Calculated properties

formula; case; theory; remark; result
SiO2 on Si(111); Si dangling bond (backed by three Si, a centre of the Pb family) near the interface, 0.9 Å into the Si from interface 2; HSE06; "one site in one model; this method failed its lab check"; "thermodynamic charge-state transition energy (0/-1) measured from the valence band top of amorphous SiO₂ 4.59 eV; separation between the amorphous SiO₂ conduction-band edge and the 0/-1 trap level, EC − Et 2.88 eV"
near-interfacial C_i defect in the SiO₂-on-4H-SiC(1-100) structure; a-SiO₂, distance to interface 1 = 5.7 Å, q = +2: bonds to 1 O + 1 Si, q = -2: bonds to 1 O + 2 Si; HSE06; "one site in one model; a metastable level; includes a wider rearrangement of the stack; this method missed its lab check"; "thermodynamic charge-state transition energy (+1/0) measured from the valence band top of amorphous SiO₂ 2.69 eV; separation between the amorphous SiO₂ conduction-band edge and the +1/0 trap level, EC − Et 4.78 eV"
O vacancy near the monoclinic-HfO₂(001)/amorphous-SiO₂ interface; site bonded to 3 Hf atoms, 5.9 Å on the monoclinic HfO₂ side of interface 1; HSE06; "one site in one model; this method missed its lab check"; "thermodynamic charge-state transition energy (+1/0) measured from the valence band top of amorphous SiO₂ 4.61 eV; separation between the amorphous SiO₂ conduction-band edge and the +1/0 trap level, EC − Et 2.86 eV; (0/-1) charge transition level above the VBM of monoclinic HfO₂ 5.43 eV; (0/-1) charge transition level below the CBM of monoclinic HfO₂ 0.26 eV; thermodynamic charge-state transition energy (0/-1) measured from the valence band top of amorphous SiO₂ 5.99 eV; separation between the amorphous SiO₂ conduction-band edge and the 0/-1 trap level, EC − Et 1.48 eV"